Relaxed structures from a DFT study of S on N's site next to a vacancy of Al in AlN (P63mc)

They can include metastable forms and reference structures, such as a clean host or a free molecule. Learned potentials proposed many of the starting structures, and made any amorphous part.

A periodic cell (Al149N149S, net moment 2 μB), relaxed in DD-r2SCAN (23.6% exact exchange):
299
Lattice="15.468 0 0 -7.734 13.3956 0 0 0 14.8518" pbc="T T T"
Al -0.001 1.787 0.002
Al 3.092 1.785 0.001
Al 12.374 1.787 0.001
Al -1.547 4.465 0.002
Al 1.545 4.465 -0.001
Al -3.092 7.145 -0.001
Al -0.002 7.145 0.001
Al -1.549 9.824 0
Al -6.187 12.505 -0.001
Al -3.095 12.502 0
Al -0.002 12.502 -0.001
N 6.228 7.169 1.787
N 0 1.789 1.894
N 3.095 1.79 1.894
N 6.186 1.78 1.887
N 9.28 1.785 1.889
N 12.374 1.787 1.892
N -1.545 4.465 1.894
N 1.553 4.47 1.895
N 4.648 4.456 1.851
N 7.73 4.456 1.856
N 10.826 4.466 1.891
N -3.091 7.145 1.891
N 0.004 7.145 1.894
N 3.088 7.157 1.851
N 9.294 7.151 1.856
N -4.639 9.825 1.889
N -1.549 9.824 1.892
N 1.541 9.827 1.887
N 4.63 9.826 1.856
N 7.746 9.833 1.856
N -6.186 12.506 1.891
N -3.095 12.502 1.892
N -0.004 12.501 1.889
N 3.091 12.504 1.889
N 6.186 12.502 1.891
Al 4.67 6.269 2.246
Al 7.74 6.254 2.385
Al 6.191 8.936 2.385
Al 1.547 0.895 2.473
Al 4.64 0.891 2.474
Al 7.735 0.89 2.471
Al 10.828 0.894 2.473
Al 13.921 0.893 2.476
Al 0.003 3.575 2.477
Al 3.103 3.578 2.469
Al 6.192 3.566 2.46
Al 9.277 3.572 2.468
Al 12.374 3.573 2.476
Al -1.546 6.251 2.473
Al 1.556 6.257 2.469
Al 10.826 6.255 2.468
Al -3.095 8.93 2.473
Al -0.003 8.933 2.474
Al 3.09 8.939 2.46
Al 9.279 8.93 2.458
Al -4.642 11.61 2.473
Al -1.549 11.609 2.475
Al 1.544 11.613 2.471
Al 4.638 11.607 2.468
Al 7.735 11.608 2.468
N 7.95 6.122 4.256
N 6.182 9.183 4.256
N 1.544 0.894 4.364
N 4.636 0.885 4.368
N 7.739 0.881 4.364
N 10.829 0.895 4.364
N 13.922 0.894 4.366
N 6.2 3.521 4.359
N 0.008 3.578 4.369
N 3.103 3.57 4.368
N 9.283 3.559 4.362
N 12.375 3.573 4.366
N -1.548 6.249 4.364
N 1.549 6.262 4.368
N 10.833 6.254 4.363
N -3.097 8.929 4.366
N -0.01 8.932 4.368
N 9.282 8.932 4.358
N 3.054 8.969 4.359
N -4.644 11.609 4.366
N -1.551 11.608 4.367
N 1.538 11.622 4.364
N 4.629 11.619 4.362
N 7.738 11.614 4.363
S 4.999 6.459 4.455
Al 10.824 4.465 4.949
Al 6.184 12.501 4.949
Al 6.195 1.749 4.956
Al -0.002 1.788 4.951
Al 3.087 1.773 4.953
Al 9.283 1.777 4.951
Al 12.374 1.787 4.95
Al 4.669 4.327 5.028
Al 7.725 4.411 4.98
Al -1.546 4.464 4.951
Al 1.555 4.471 4.96
Al -3.091 7.144 4.951
Al -0.015 7.147 4.953
Al 2.987 7.24 5.028
Al 9.313 7.173 4.984
Al -4.638 9.826 4.951
Al -1.555 9.824 4.953
Al 4.588 9.844 4.98
Al 7.775 9.838 4.984
Al 1.518 9.851 4.956
Al -6.187 12.507 4.951
Al -3.098 12.496 4.953
Al -0.005 12.5 4.953
Al 3.086 12.511 4.951
N -0.002 1.786 6.841
N 3.088 1.782 6.843
N 6.186 1.78 6.847
N 9.279 1.783 6.841
N 12.372 1.786 6.84
N -1.549 4.465 6.841
N 1.545 4.465 6.85
N 10.825 4.464 6.84
N -3.095 7.143 6.84
N -0.007 7.143 6.843
N -4.646 9.821 6.842
N -1.552 9.823 6.842
N 1.54 9.827 6.847
N -6.19 12.503 6.84
N -3.098 12.5 6.842
N -0.005 12.501 6.843
N 3.089 12.504 6.841
N 6.184 12.503 6.84
N 4.632 4.435 6.883
N 7.729 4.456 6.852
N 9.284 7.144 6.852
N 3.063 7.153 6.883
N 4.63 9.825 6.852
N 7.735 9.828 6.852
N 6.193 7.148 7.162
Al 1.542 0.89 7.429
Al 4.636 0.89 7.43
Al 7.734 0.89 7.431
Al 10.826 0.893 7.427
Al 13.918 0.893 7.426
Al -0.005 3.57 7.429
Al 9.28 3.57 7.431
Al 12.372 3.571 7.426
Al -1.552 6.25 7.429
Al 10.827 6.249 7.432
Al 4.654 6.26 7.449
Al -3.099 8.929 7.427
Al -0.006 8.93 7.43
Al 9.273 8.927 7.442
Al -4.645 11.607 7.427
Al -1.551 11.608 7.429
Al 1.543 11.613 7.431
Al 4.638 11.612 7.431
Al 7.73 11.612 7.432
Al 3.081 3.562 7.453
Al 6.191 3.566 7.459
Al 1.531 6.247 7.453
Al 7.717 6.259 7.455
Al 3.089 8.939 7.459
Al 6.185 8.914 7.455
N 1.544 0.893 9.318
N 4.637 0.89 9.32
N 7.733 0.89 9.319
N 10.827 0.894 9.317
N 13.919 0.895 9.316
N -0.005 3.57 9.319
N 3.081 3.56 9.335
N 6.188 3.565 9.339
N 9.287 3.561 9.319
N 12.375 3.571 9.316
N 1.529 6.248 9.335
N 10.839 6.249 9.319
N -1.549 6.25 9.318
N -3.095 8.93 9.317
N -0.005 8.93 9.32
N 3.087 8.936 9.339
N 9.282 8.932 9.327
N -4.642 11.61 9.317
N -1.55 11.609 9.318
N 1.543 11.612 9.319
N 4.633 11.622 9.319
N 7.737 11.622 9.319
N 4.592 6.224 9.358
N 7.78 6.222 9.362
N 6.184 8.987 9.362
Al 6.187 7.145 9.785
Al -0.003 1.785 9.903
Al 3.089 1.778 9.909
Al 6.185 1.778 9.907
Al 9.282 1.782 9.903
Al 12.373 1.786 9.901
Al -1.55 4.465 9.903
Al 1.539 4.461 9.911
Al 4.63 4.457 9.916
Al 7.744 4.455 9.915
Al 10.828 4.463 9.901
Al -3.092 7.144 9.903
Al -0.01 7.146 9.909
Al 3.08 7.141 9.916
Al 9.293 7.141 9.91
Al -4.64 9.825 9.903
Al -1.551 9.824 9.903
Al 1.539 9.827 9.907
Al 4.636 9.839 9.915
Al 7.736 9.837 9.91
Al -6.187 12.505 9.903
Al -3.096 12.5 9.903
Al -0.004 12.501 9.904
Al 3.089 12.507 9.903
Al 6.185 12.506 9.901
N -0.001 1.787 11.795
N 3.091 1.78 11.797
N 6.185 1.775 11.794
N 9.281 1.781 11.793
N 12.374 1.787 11.793
N 7.738 4.449 11.799
N -1.548 4.465 11.795
N 1.541 4.463 11.798
N 4.637 4.454 11.806
N 10.83 4.463 11.791
N -3.09 7.146 11.793
N -0.007 7.147 11.797
N 3.081 7.149 11.806
N 6.187 7.145 11.752
N 9.297 7.15 11.796
N -4.634 9.828 11.791
N -1.549 9.825 11.793
N 1.536 9.829 11.794
N 4.628 9.837 11.799
N 7.746 9.836 11.796
N -6.185 12.507 11.793
N -3.095 12.501 11.793
N -0.003 12.502 11.794
N 3.089 12.506 11.793
N 6.186 12.507 11.791
Al 4.646 6.256 12.341
Al 7.735 6.252 12.328
Al 6.188 8.932 12.328
Al 1.545 0.893 12.38
Al 4.638 0.889 12.379
Al 7.734 0.89 12.377
Al 10.827 0.894 12.378
Al 13.92 0.895 12.378
Al -0.004 3.571 12.381
Al 3.087 3.567 12.374
Al 6.189 3.562 12.366
Al 9.286 3.567 12.375
Al 12.374 3.572 12.378
Al 1.538 6.25 12.374
Al 10.834 6.249 12.374
Al -1.549 6.251 12.38
Al -3.094 8.931 12.377
Al -0.005 8.932 12.379
Al 3.085 8.938 12.366
Al 9.287 8.935 12.368
Al -4.641 11.611 12.377
Al -1.549 11.609 12.377
Al 1.544 11.613 12.377
Al 4.638 11.618 12.375
Al 7.734 11.617 12.374
N 7.75 6.245 14.227
N 6.189 8.949 14.227
N 1.546 0.895 14.271
N 4.638 0.891 14.27
N 7.735 0.891 14.267
N 10.828 0.894 14.268
N 13.921 0.896 14.269
N -0.001 3.573 14.272
N 3.086 3.567 14.263
N 6.191 3.561 14.253
N 9.29 3.566 14.263
N 12.377 3.572 14.269
N 1.538 6.248 14.263
N 10.838 6.247 14.262
N -1.546 6.25 14.271
N 4.642 6.253 14.256
N -3.093 8.93 14.268
N -0.003 8.931 14.27
N 3.085 8.94 14.253
N 9.288 8.935 14.254
N -4.641 11.611 14.268
N -1.549 11.609 14.268
N 1.545 11.613 14.267
N 4.639 11.621 14.263
N 7.735 11.622 14.262
Al 6.188 1.781 14.847
Al 4.643 4.45 14.807
Al 7.737 4.46 14.817
Al 10.83 4.464 14.85
Al 9.291 7.147 14.818
Al 3.081 7.156 14.807
Al 6.213 7.16 14.761
Al -4.639 9.825 14.849
Al 1.542 9.828 14.847
Al 4.636 9.831 14.817
Al 7.74 9.832 14.818
Al 9.282 1.785 14.85
Al 3.092 12.505 14.85
Al 6.187 12.506 14.85

A periodic cell (Al149N149S, charge -1, net moment 1 μB), relaxed in DD-r2SCAN (23.6% exact exchange):
299
Lattice="15.468 0 0 -7.734 13.3956 0 0 0 14.8518" pbc="T T T"
Al 3.097 1.798 0.009
Al 6.188 1.796 0.009
Al 9.278 1.786 -0.001
Al 12.375 1.787 0.001
Al 4.651 4.443 0.028
Al -1.543 4.462 0.002
Al 10.826 4.463 0.001
Al -3.092 7.143 0
Al -4.643 9.822 0.003
Al -1.543 9.821 0.005
Al -6.186 12.504 0.001
Al -3.094 12.506 0.004
Al 0 12.504 0.001
Al 3.094 12.506 0
N 4.65 4.258 1.813
N 6.407 7.281 1.782
N 6.214 1.747 1.893
N -0.009 1.774 1.889
N 3.068 1.752 1.894
N 9.286 1.782 1.891
N 12.374 1.788 1.892
N 1.52 4.428 1.884
N -1.55 4.462 1.895
N 7.74 4.452 1.88
N 10.827 4.463 1.892
N -3.095 7.144 1.891
N 0.002 7.135 1.895
N 9.283 7.137 1.889
N -4.643 9.818 1.893
N -1.541 9.816 1.896
N 1.546 9.842 1.893
N 7.732 9.835 1.888
N 4.651 9.886 1.885
N -6.19 12.493 1.891
N -3.094 12.494 1.893
N 0.001 12.496 1.891
N 3.092 12.513 1.894
N 6.194 12.517 1.89
S 3.44 6.989 2
Al 1.542 0.884 2.477
Al 4.641 0.902 2.465
Al 7.738 0.886 2.479
Al 10.826 0.901 2.479
Al 13.92 0.899 2.479
Al -0.008 3.548 2.479
Al 3.131 3.575 2.464
Al 6.157 3.569 2.465
Al 9.274 3.566 2.474
Al 12.37 3.572 2.478
Al -1.558 6.248 2.478
Al 1.455 6.155 2.547
Al 7.753 6.206 2.501
Al 10.827 6.248 2.475
Al -3.095 8.93 2.477
Al 0.008 8.926 2.485
Al 9.272 8.925 2.474
Al 6.171 8.984 2.505
Al -4.642 11.609 2.475
Al -1.548 11.609 2.476
Al 1.539 11.628 2.48
Al 7.736 11.616 2.476
Al 4.65 11.652 2.483
Al 3.109 9.087 2.552
N 1.538 0.887 4.37
N 4.638 0.889 4.363
N 7.739 0.888 4.37
N 10.828 0.896 4.37
N 13.917 0.896 4.37
N -0.006 3.568 4.372
N 3.082 3.566 4.369
N 6.194 3.561 4.369
N 9.28 3.573 4.367
N 12.372 3.573 4.369
N 1.513 6.245 4.407
N -1.555 6.253 4.368
N 7.736 6.25 4.373
N 10.826 6.251 4.365
N -3.097 8.93 4.368
N -0.002 8.932 4.376
N 6.181 8.944 4.377
N 9.277 8.93 4.366
N 3.081 8.976 4.413
N -4.643 11.607 4.367
N -1.548 11.608 4.368
N 1.542 11.617 4.371
N 4.64 11.62 4.375
N 7.731 11.612 4.368
N 4.641 6.264 4.771
Al 3.092 1.789 4.941
Al 6.185 1.789 4.943
Al 4.64 4.478 4.94
Al -3.097 12.505 4.947
Al 0 1.785 4.954
Al 9.277 1.789 4.952
Al 12.373 1.789 4.954
Al -1.548 4.465 4.953
Al 1.553 4.453 4.969
Al 7.719 4.461 4.952
Al 10.822 4.465 4.95
Al -3.1 7.144 4.953
Al -0.015 7.148 4.976
Al 3.095 7.148 4.974
Al 6.179 7.143 4.983
Al 9.277 7.143 4.953
Al -4.644 9.823 4.95
Al -1.552 9.825 4.954
Al 1.531 9.84 4.982
Al 4.643 9.833 4.985
Al 7.733 9.826 4.957
Al -6.188 12.502 4.952
Al -0.005 12.507 4.956
Al 3.09 12.508 4.957
Al 6.189 12.508 4.957
N -0.004 1.784 6.845
N 3.085 1.77 6.837
N 6.192 1.77 6.837
N 9.282 1.785 6.843
N 12.373 1.787 6.845
N -1.551 4.466 6.844
N 7.738 4.464 6.844
N 10.829 4.465 6.842
N -3.096 7.146 6.844
N 9.295 7.146 6.842
N -4.64 9.824 6.842
N -1.553 9.825 6.845
N 7.742 9.837 6.845
N -6.188 12.501 6.843
N -3.096 12.498 6.84
N -0.003 12.502 6.846
N 3.091 12.507 6.847
N 6.187 12.507 6.847
N 4.638 4.398 6.87
N 1.54 4.462 6.856
N -0.022 7.149 6.86
N 3.029 7.184 6.884
N 6.249 7.184 6.888
N 1.53 9.841 6.864
N 4.641 9.833 6.866
Al 4.639 6.249 7.242
Al 1.546 0.89 7.424
Al 4.639 0.892 7.417
Al 7.733 0.892 7.424
Al 10.826 0.897 7.429
Al 13.92 0.896 7.43
Al -0.004 3.57 7.428
Al 3.092 3.556 7.425
Al 6.188 3.558 7.42
Al 9.28 3.572 7.423
Al 12.372 3.573 7.428
Al -1.557 6.25 7.434
Al 1.531 6.254 7.437
Al 7.748 6.252 7.433
Al 10.829 6.251 7.427
Al -3.097 8.931 7.428
Al -0.009 8.934 7.437
Al 3.081 8.942 7.442
Al 6.199 8.943 7.442
Al 9.281 8.931 7.425
Al -4.641 11.61 7.425
Al -1.551 11.611 7.428
Al 1.541 11.62 7.437
Al 4.64 11.618 7.434
Al 7.736 11.615 7.43
N 4.64 6.251 9.249
N 1.543 0.889 9.316
N 4.64 0.888 9.31
N 7.737 0.889 9.316
N 10.828 0.895 9.319
N 13.919 0.895 9.32
N -0.01 3.567 9.317
N 3.081 3.558 9.312
N 6.202 3.559 9.308
N 9.289 3.568 9.313
N 12.374 3.572 9.319
N -1.553 6.249 9.323
N 1.533 6.247 9.327
N 7.752 6.245 9.319
N 10.832 6.25 9.318
N -3.095 8.93 9.321
N -0.006 8.933 9.325
N 3.09 8.945 9.331
N 6.192 8.948 9.326
N 9.283 8.932 9.316
N -4.64 11.609 9.318
N -1.548 11.609 9.32
N 1.545 11.617 9.325
N 4.64 11.622 9.321
N 7.735 11.614 9.32
Al 4.642 4.469 9.837
Al 6.18 7.137 9.844
Al 0.001 1.785 9.901
Al 3.094 1.782 9.897
Al 6.187 1.783 9.895
Al 9.279 1.786 9.901
Al 12.374 1.787 9.903
Al -1.549 4.464 9.904
Al 1.544 4.457 9.889
Al 7.737 4.459 9.889
Al 10.827 4.464 9.902
Al -3.095 7.144 9.907
Al -0.006 7.145 9.901
Al 3.106 7.135 9.855
Al 9.285 7.145 9.899
Al -4.641 9.824 9.904
Al -1.55 9.825 9.907
Al 1.541 9.828 9.901
Al 4.643 9.833 9.893
Al 7.739 9.827 9.902
Al -6.186 12.504 9.903
Al -3.095 12.504 9.902
Al -0.003 12.505 9.906
Al 3.092 12.507 9.905
Al 6.189 12.506 9.904
N 4.644 4.448 11.732
N 6.199 7.147 11.746
N 0 1.784 11.791
N 3.095 1.776 11.783
N 6.188 1.775 11.78
N 9.281 1.784 11.791
N 12.374 1.787 11.794
N -1.547 4.465 11.795
N 1.542 4.456 11.774
N 7.742 4.459 11.773
N 10.829 4.465 11.792
N -3.092 7.145 11.798
N -0.007 7.147 11.789
N 3.098 7.141 11.772
N 9.291 7.148 11.787
N -4.639 9.824 11.795
N -1.548 9.823 11.798
N 1.539 9.828 11.789
N 4.644 9.835 11.778
N 7.742 9.828 11.79
N -6.186 12.502 11.793
N -3.093 12.5 11.794
N -0.001 12.501 11.796
N 3.093 12.505 11.795
N 6.19 12.505 11.793
Al 1.542 6.24 12.335
Al 4.664 6.225 12.3
Al 7.739 6.246 12.343
Al 3.097 8.94 12.333
Al 6.188 8.929 12.344
Al 1.551 0.894 12.378
Al 4.641 0.895 12.379
Al 7.731 0.894 12.378
Al 10.826 0.895 12.378
Al 13.923 0.895 12.377
Al 0.003 3.569 12.375
Al 3.1 3.57 12.353
Al 6.187 3.568 12.352
Al 9.279 3.571 12.375
Al 12.374 3.573 12.379
Al -1.546 6.25 12.38
Al 10.828 6.25 12.378
Al -3.094 8.931 12.381
Al 0 8.93 12.378
Al 9.282 8.929 12.377
Al -4.639 11.61 12.379
Al -1.548 11.611 12.381
Al 1.546 11.612 12.378
Al 4.642 11.614 12.374
Al 7.736 11.611 12.377
N 3.084 3.569 14.229
N 6.206 3.561 14.225
N 1.545 6.243 14.23
N 4.677 6.216 14.169
N 7.746 6.243 14.231
N 3.1 8.94 14.227
N 6.182 8.935 14.234
N 1.547 0.891 14.265
N 4.642 0.893 14.268
N 7.737 0.888 14.265
N 10.829 0.894 14.268
N 13.92 0.895 14.266
N -0.003 3.57 14.264
N 9.286 3.569 14.264
N 12.375 3.573 14.269
N -1.542 6.251 14.272
N 10.831 6.25 14.268
N -3.092 8.93 14.272
N 0.006 8.926 14.273
N 9.279 8.928 14.269
N -4.64 11.607 14.27
N -1.546 11.606 14.271
N 1.55 11.607 14.269
N 4.641 11.616 14.264
N 7.733 11.609 14.267
Al 3.133 7.122 14.643
Al 1.558 4.455 14.844
Al 7.726 4.459 14.839
Al 0.014 7.137 14.849
Al 6.183 7.128 14.769
Al 9.275 7.137 14.847
Al 1.557 9.819 14.847
Al 4.644 9.827 14.839
Al 7.726 9.819 14.846
Al 6.189 12.506 14.85
Al 0.004 1.785 14.85

A periodic cell (Al149N149S, charge -2), relaxed in DD-r2SCAN (23.6% exact exchange):
299
Lattice="15.468 0 0 -7.734 13.3956 0 0 0 14.8518" pbc="T T T"
Al 0.002 1.783 0
Al 3.097 1.804 0.011
Al 6.188 1.803 0.013
Al 9.277 1.789 0.002
Al 12.374 1.786 0.002
Al -1.545 4.462 0.003
Al 4.654 4.458 0.034
Al 10.823 4.466 0.002
Al -3.095 7.141 0.003
Al 0.014 7.136 -0.001
Al 6.2 7.135 0.034
Al 9.266 7.135 0.013
Al -4.647 9.82 0.007
Al -1.544 9.821 0.008
Al 1.56 9.815 -0.001
Al 7.72 9.811 0.011
Al -6.189 12.503 0.005
Al -3.094 12.509 0.007
Al 0.001 12.505 0.003
Al 3.097 12.502 0.003
Al 6.19 12.501 0
N 4.637 4.232 1.811
N 6.387 7.263 1.811
N 3.063 1.748 1.895
N 6.217 1.75 1.895
N -0.013 1.772 1.891
N 9.288 1.784 1.893
N 12.373 1.786 1.893
N 1.508 4.423 1.885
N -1.554 4.459 1.897
N 7.745 4.458 1.879
N 10.833 4.459 1.893
N -3.087 7.144 1.892
N -0.015 7.135 1.895
N 9.326 7.136 1.895
N -4.637 9.824 1.895
N -1.54 9.819 1.898
N 1.547 9.841 1.895
N 4.657 9.877 1.885
N 7.751 9.868 1.895
N -6.187 12.502 1.893
N -3.092 12.498 1.895
N 0.003 12.497 1.892
N 3.095 12.51 1.897
N 6.193 12.52 1.891
S 3.397 6.969 2.018
Al 1.54 0.884 2.479
Al 4.641 0.909 2.465
Al 7.74 0.89 2.478
Al 10.826 0.899 2.479
Al 13.917 0.895 2.48
Al -0.014 3.544 2.48
Al 3.121 3.571 2.463
Al 6.161 3.587 2.458
Al 9.269 3.578 2.472
Al 12.368 3.57 2.479
Al -1.563 6.246 2.48
Al 1.435 6.156 2.545
Al 10.833 6.247 2.478
Al 7.708 6.266 2.458
Al -3.096 8.929 2.476
Al 0.009 8.924 2.484
Al 6.202 8.907 2.463
Al 9.267 8.921 2.465
Al 3.12 9.074 2.545
Al -4.643 11.61 2.474
Al -1.547 11.611 2.476
Al 1.542 11.625 2.48
Al 4.657 11.635 2.48
Al 7.738 11.619 2.479
N 1.536 0.888 4.373
N 4.638 0.891 4.365
N 7.74 0.888 4.371
N 10.827 0.895 4.371
N 13.916 0.896 4.372
N -0.011 3.566 4.375
N 3.074 3.563 4.369
N 6.193 3.563 4.366
N 9.282 3.571 4.367
N 12.372 3.57 4.371
N 1.499 6.24 4.411
N 7.744 6.25 4.366
N 10.834 6.248 4.371
N -1.557 6.251 4.372
N -3.095 8.93 4.369
N -0.004 8.932 4.378
N 9.28 8.932 4.365
N 3.079 8.977 4.411
N 6.185 8.95 4.369
N -4.642 11.61 4.368
N -1.548 11.61 4.369
N 1.542 11.618 4.372
N 4.64 11.621 4.375
N 7.732 11.62 4.373
N 4.628 6.258 4.849
Al 3.09 1.789 4.943
Al 6.187 1.793 4.94
Al 9.277 1.791 4.95
Al 4.637 4.466 4.94
Al 7.72 4.472 4.938
Al 10.821 4.465 4.95
Al 6.184 7.146 4.94
Al 9.274 7.141 4.94
Al -4.647 9.823 4.946
Al 7.729 9.825 4.943
Al -3.097 12.508 4.946
Al -0.003 1.783 4.956
Al 12.371 1.787 4.955
Al -1.551 4.464 4.955
Al 1.549 4.453 4.97
Al -3.101 7.144 4.955
Al -0.021 7.147 4.979
Al 3.08 7.151 4.968
Al -1.553 9.826 4.954
Al 1.533 9.839 4.979
Al 4.652 9.827 4.97
Al -6.189 12.503 4.953
Al -0.004 12.508 4.955
Al 3.092 12.506 4.955
Al 6.188 12.506 4.956
N -0.005 1.784 6.848
N 3.083 1.767 6.838
N 6.193 1.767 6.836
N 9.282 1.784 6.843
N 12.373 1.787 6.847
N -1.553 4.465 6.847
N 7.738 4.462 6.837
N 10.829 4.464 6.843
N -3.096 7.147 6.846
N 9.299 7.147 6.836
N -4.639 9.826 6.84
N -1.553 9.827 6.846
N 7.744 9.841 6.838
N -6.187 12.502 6.845
N -3.095 12.499 6.84
N -0.004 12.502 6.846
N 3.09 12.507 6.847
N 6.186 12.508 6.848
N 4.637 4.38 6.869
N 1.537 4.46 6.859
N -0.028 7.15 6.863
N 3.011 7.191 6.881
N 6.258 7.189 6.869
N 1.527 9.844 6.863
N 4.64 9.833 6.859
Al 4.639 6.251 7.165
Al 1.545 0.889 7.426
Al 4.639 0.894 7.417
Al 7.733 0.892 7.424
Al 10.825 0.896 7.429
Al 13.919 0.894 7.431
Al -0.005 3.57 7.43
Al 3.091 3.555 7.427
Al 6.19 3.559 7.418
Al 9.277 3.574 7.419
Al 12.37 3.572 7.429
Al -1.559 6.25 7.436
Al 1.528 6.255 7.438
Al 7.746 6.255 7.418
Al 10.827 6.252 7.424
Al -3.098 8.932 7.428
Al -0.009 8.935 7.437
Al 3.081 8.944 7.438
Al 6.2 8.94 7.427
Al 9.279 8.93 7.417
Al -4.641 11.609 7.425
Al -1.551 11.612 7.428
Al 1.541 11.62 7.436
Al 4.639 11.614 7.43
Al 7.736 11.612 7.426
N 4.639 6.251 9.225
N 1.543 0.889 9.317
N 4.64 0.889 9.31
N 7.736 0.889 9.316
N 10.827 0.894 9.32
N 13.919 0.894 9.321
N -0.011 3.567 9.318
N 3.079 3.558 9.313
N 6.202 3.559 9.306
N 9.288 3.567 9.31
N 12.373 3.571 9.32
N -1.554 6.249 9.325
N 1.53 6.246 9.328
N 7.752 6.244 9.306
N 10.832 6.25 9.316
N -3.095 8.931 9.321
N -0.007 8.934 9.326
N 3.089 8.947 9.328
N 6.192 8.949 9.313
N 9.284 8.932 9.31
N -4.64 11.609 9.318
N -1.548 11.61 9.321
N 1.544 11.616 9.325
N 4.639 11.621 9.318
N 7.735 11.614 9.317
Al 4.642 4.479 9.829
Al 3.114 7.132 9.846
Al 6.176 7.135 9.829
Al 0 1.784 9.903
Al 3.094 1.784 9.899
Al 6.186 1.786 9.896
Al 9.279 1.787 9.901
Al 12.373 1.786 9.905
Al -1.55 4.463 9.906
Al 1.544 4.458 9.891
Al 7.736 4.463 9.886
Al 10.825 4.465 9.901
Al -3.098 7.144 9.907
Al -0.005 7.145 9.902
Al 9.28 7.144 9.895
Al -4.644 9.823 9.904
Al -1.551 9.825 9.909
Al 1.544 9.827 9.902
Al 4.645 9.829 9.891
Al 7.736 9.823 9.899
Al -6.188 12.502 9.904
Al -3.095 12.505 9.904
Al -0.003 12.505 9.907
Al 3.093 12.505 9.906
Al 6.188 12.503 9.903
N 4.644 4.452 11.729
N 6.2 7.147 11.729
N -0.001 1.783 11.792
N 3.094 1.778 11.784
N 6.187 1.776 11.781
N 9.281 1.784 11.79
N 12.374 1.786 11.794
N -1.549 4.464 11.795
N 1.54 4.457 11.774
N 7.741 4.46 11.768
N 10.829 4.465 11.79
N -3.093 7.145 11.797
N -0.007 7.147 11.79
N 3.1 7.14 11.765
N 9.289 7.148 11.781
N -4.64 9.823 11.795
N -1.548 9.824 11.799
N 1.54 9.827 11.79
N 4.644 9.833 11.774
N 7.741 9.826 11.784
N -6.186 12.502 11.793
N -3.094 12.501 11.795
N -0.001 12.501 11.797
N 3.093 12.504 11.795
N 6.189 12.504 11.792
Al 1.547 6.242 12.337
Al 4.673 6.232 12.314
Al 3.101 8.934 12.337
Al 1.551 0.894 12.38
Al 4.641 0.897 12.382
Al 7.731 0.896 12.38
Al 10.825 0.894 12.38
Al 13.922 0.892 12.378
Al 0.003 3.57 12.377
Al 3.103 3.576 12.354
Al 6.186 3.574 12.353
Al 9.276 3.575 12.376
Al 12.372 3.573 12.38
Al -1.548 6.25 12.381
Al 7.731 6.25 12.353
Al 10.822 6.252 12.38
Al -3.096 8.93 12.383
Al 0.001 8.929 12.381
Al 6.188 8.919 12.354
Al 9.277 8.927 12.382
Al -4.641 11.609 12.382
Al -1.548 11.611 12.383
Al 1.547 11.61 12.381
Al 4.643 11.608 12.377
Al 7.735 11.604 12.38
N 3.083 3.572 14.228
N 6.206 3.563 14.224
N 1.545 6.243 14.23
N 4.686 6.224 14.175
N 7.751 6.239 14.224
N 3.099 8.935 14.23
N 6.182 8.939 14.228
N 1.547 0.892 14.266
N 4.642 0.895 14.27
N 7.737 0.889 14.266
N 10.828 0.892 14.269
N 13.919 0.893 14.266
N -0.005 3.569 14.264
N 9.288 3.568 14.262
N 12.375 3.571 14.269
N -1.543 6.25 14.271
N 10.832 6.25 14.266
N -3.092 8.93 14.273
N 0.005 8.927 14.274
N 9.279 8.928 14.27
N -4.639 11.608 14.271
N -1.546 11.607 14.273
N 1.549 11.606 14.271
N 4.64 11.614 14.264
N 7.734 11.609 14.266
Al 3.143 7.115 14.661
Al 1.557 4.457 14.845
Al 7.725 4.47 14.843
Al 4.653 9.818 14.845
